r2SCAN shifted to the HSE06 gap + SOC gives C8H20Cl4N2Pb [P21/c, no. 14] a refractive index at 589 nm (nearly perpendicular to the bc plane) of 1.77, a refractive index at 589 nm (along b) of 1.81 and a refractive index at 589 nm (at 8° from c) of 1.82.
r²SCAN gives Zn2RhLa [Pmmn, no. 59] a unscreened plasma energy of free electrons of 3.67 eV, a least unscreened plasma energy over polarisations of 2.56 eV, a lowest plasmon of 12.98 eV, a plasmonic quality −ε1/ε2 at 633 nm of 0.14, a sunlight absorbed by an opaque piece of 40 % and a daylight through a 10 nm film of 26 %.
HSE06 predicts that potassium tetrafluoroberyllate [Pnma, no. 62] has a calculated least direct gap of 9.45 eV and a calculated band gap with spin-orbit coupling of 9.45 eV.
r²SCAN gives GaSm4SbS9 [Aea2, no. 41] an electrons per atom (filled shells, Sb 5p) of 2.4, an electrons per atom (filled shells, S 3p) of 4.7 and a band centre from the valence band top (filled shells, S 3p) of -1.91 eV.